Computed values

crystal & space group & case & method & remark & result \\
\hline
Ag$_{2}$B$_{2}$Te$_{3}$Se & C2 & - & DFT (PBEsol) & - & atomic volume 22.0 Å3/atom \\
SrCa2LiN & P4/mmm & cell parameters taken from SrCa2AgN & hybrid DFT (HSE06) & - & electronic density of states near the Fermi level (within about 0.2 eV) 0.533 states/eV per atom \\
BaSr$_{3}$Sb$_{2}$O & I4mm & - & SevenNet-0 (machine-learned potential) & - & enthalpy of formation -1.61 eV per atom \\
K$_{2}$YO$_{6}$I & Fm-3m & - & DFT (r2SCAN) & - & enthalpy of formation -1.91 eV per atom \\
V3Ag & Cmmm & - & DFT (LDA) & - & electronic density of states near the Fermi level (within about 0.2 eV) 1.064 states/eV per atom; mean Fermi velocity ⟨v$_{F}$⟩ 2.894 10⁵ m/s \\
Li$_{2}$Ca$_{4}$PNSe$_{2}$ & I4/mmm & - & vdW-DF & doubtful: the cell and its end members may not have kept one structure & enthalpy of mixing ΔH$_{mix}$ from the P4/mmm end members LiCa$_{2}$NSe and LiCa$_{2}$PSe -18.16 meV/atom \\
HfMo5 & P4/mmm & - & PET-MAD-S 1.6 (machine-learned potential) & - & single-crystal elastic constant C44 89.15 GPa; Poisson's ratio (Hill) 0.268; v$_{L}$ (polycrystal) 5.228 km s⁻¹; transverse elastic wave velocity in the polycrystal 2.941 km s⁻¹; elastic Debye temperature θ$_{D}$ 382.3 K \\
NbRu$_{2}$Cu intermetallic & P4/mmm & - & hybrid DFT (HSE06) & - & lowest zone-center optical phonon frequency (negative if imaginary) 144.8 cm^-1 \\
gold calcium antimonide Au$_{4}$CaSb$_{2}$ & R-3m & - & r²SCAN+rVV10 & - & atomic volume 22.0 Å3/atom \\
PdPt3 & I4/mmm & on the lattice of PdCu3 & DFT (r2SCAN) & - & electrical resistivity at 300 K 5.5 uOhm cm \\
cubic Ca2Sn & Fm-3m & -1% uniaxial strain along [001] & TM & - & atomic volume 34.9 Å3/atom \\
K2PbSe2 & P-3m1 & - & hybrid DFT (HSE06) & - & enthalpy of formation -0.86 eV per atom \\